Formula	Space group	Case	Theory	Remark	Result
hexagonal Ru3Ni	P-6m2, #187	(11-20) face, slab thickness = 5.3 Å	PBEsol	-	density of states N(E) averaged over approximately EF ± 0.2 eV 1.559 states/eV per atom; DOS spin polarization near EF -4.59 %; largest on-site spin moment 0.421 μB
orthorhombic LaPd4Ga	Cmmm, #65	Zn_Ga defect, 1 of 6 replaced	r²SCAN	-	lattice constant a 5.604 Å; lattice constant b 8.741 Å; unit cell dimension c 4.444 Å; average of the 8 shortest interatomic distances from the doping site 2.625 Å; atomic volume change ΔΩ/Ω0 -0.028 %
monoclinic Mg3GaAlN4	Cc, #9	Co_Al defect, 1 of 4 replaced	PBEsol	-	cell spin magnetic moment 4 μB; largest on-site spin moment 2.386 μB
tetragonal Zr2TiGa2	P4/mbm, #127	(101) face, slab thickness = 5.0 Å	PBEsol	-	density of states N(E) averaged over approximately EF ± 0.2 eV 1.067 states/eV per atom; largest on-site spin moment 0.000 μB
MoSi2-type Cr2Al	-	Cd_Al defect, 1 of 9 replaced	r²SCAN	-	density of states N(E) averaged over approximately EF ± 0.4 eV 0.720 states/eV per atom
tetragonal Zr2MoGe2	P4/mbm, #127	-	PBEsol	-	VRH Poisson's ratio 0.257
orthorhombic RuNiCu2Al4	Amm2, #38	neutral Ni_Ru defect, 32-atom supercell	r2SCAN+rVV10	-	density of states N(E) averaged over approximately EF ± 0.4 eV 0.314 states/eV per atom
tetragonal BaRh2P2	I4/mmm, #139	Fe_Rh defect, 1 of 10 replaced	MACE-MPA-0 (machine-learned potential)	-	substitution energy E_sub 0.4 eV
tetragonal NpRu2Si2	I4/mmm, #139	(100) face, slab thickness = 8.2 Å	PBEsol	-	work function Φ 4.4 eV
tetragonal ZrFeNiSi2	I-4m2, #119	(100) face, slab thickness = 5.6 Å	PBEsol	-	γ_surf 2.7 J m⁻²
Föppl-structure lithium peroxide	-	Pb_Li defect (site 1 of 2), 1 of 36 replaced	PBEsol	-	substitution energy E_sub 5.2 eV
AuAl8	I4/mmm	-	EAM (force field)	-	minimum optical phonon frequency ω_min at the Γ point (imaginary modes negative) 90.12 cm-1
monoclinic ordered LuTa0.5Nb0.5O4	C2, #5	-	LAK	doubtful: it includes the strain energy of another functional's geometry	mixing energy relative to LuTaO4 and LuNbO4 in the C2/c structure 0.480 meV/atom
CsCl-type LuCd	Pm-3m	(110) surface, 10.2 Å film	r²SCAN	-	nearest-neighbor distance averaged over all atoms 3.150 Å; geometric slab thickness excluding atomic radii 7.781 Å; shortest interatomic distance d_min 3.145 Å
La2Sc2HfZrPt4	C222	-	r²SCAN	-	computed electronic band gap 0.0 eV
monoclinic La3Co2Ga3	C2/m, #12	(010) face, slab thickness = 10.9 Å	MACE-MPA-0 (machine-learned potential)	-	γ_surf 1.2 J m⁻²
Rb2NaMnH6	P-3m1	(11-20) surface, 8.9 Å film	TASK	-	largest on-site spin moment 3.829 μB
rhombohedral silver indium diselenide	R-3m, #166	Mn_Ag defect, 25% Mn-doped	r²SCAN	doubtful: the moment doesn't fit the electron count, so bands are partly filled on this k-mesh	computed ε(lowest unoccupied) − ε(highest occupied) 0.000 eV
trigonal HfNbWC3	P3m1, #156	(11-20) face, slab thickness = 7.9 Å	r²SCAN	-	density of states N(E) averaged over approximately EF ± 0.2 eV 0.323 states/eV per atom
trigonal Y9In3O2	P-3m1, #164	Pb_In defect (site 1 of 2), 1 of 6 replaced	r2SCAN+SOC	doubtful: it includes the strain energy of another functional's geometry	substitution energy E_sub 0.2 eV
cubic Ir6Al2B	Fm-3m, #225	(111) face, slab thickness = 9.1 Å	PBEsol	-	γ_surf 2.5 J m⁻²
trigonal YbAl2Ge2	P-3m1, #164	(0001) face, slab thickness = 6.7 Å	HSE12s+SOC	doubtful	computed lowest direct bandgap 1.342 eV
Al2BAs3	-	(010) film, about 11 Å thick (on the ordered crystal's own axes)	HSE06	-	CBM depth below vacuum 3.8 eV
α-Rb2Te	Pnma	(010) surface, 8.2 Å film	vdW-DF3-opt2	doubtful: it includes the strain energy of another functional's geometry	γ_surf 0.3 J m⁻²
tetragonal ZnIn2GeN4	I-42m, #121	(100) face, slab thickness = 11.9 Å	HISS	doubtful: it includes the strain energy of another functional's geometry	γ_surf 2.8 J m⁻²
tetragonal Cr4Ga	I4/m, #87	(110) face, slab thickness = 9.0 Å	LDA	-	computed electronic band gap 0.0 eV
monoclinic HfNb2MoC4	C2/m, #12	(010) face, slab thickness = 4.7 Å	BEEF-vdW	doubtful: it includes the strain energy of another functional's geometry	γ_surf 3.1 J m⁻²
triclinic MnCoPt4Ni8	P-1, #2	-	MACE-MPA-0 (machine-learned potential)	-	Hill-averaged shear modulus GH 82.81 GPa; E_VRH 219.6 GPa; ω_max(Γ) of the simulation cell 241.4 cm-1; mixing energy relative to CoPt2Ni4 and MnPt2Ni4 in the C2/m structure -3.699 meV/atom; VRH Poisson's ratio 0.326; speed of sound (longitudinal, polycrystalline) 5.012 km s⁻¹
ScAu8Ga2	C2/m	-	PET-OMat-S (machine-learned potential)	-	formation energy from the elements -0.3 eV atom⁻¹
monoclinic Sc5GaN6	C2/m, #12	-	MACE-MPA-0 (machine-learned potential)	-	volume per atom 11 Å3/atom
2H-niobium disulphide	-	-	optB88-vdW	-	density of states N(E) averaged over approximately EF ± 0.4 eV 0.718 states/eV per atom
MgLa2IrO6	-	(010) surface slab, thickness ≈ 8 Å	HSE06	doubtful	computed electronic band gap 1.4 eV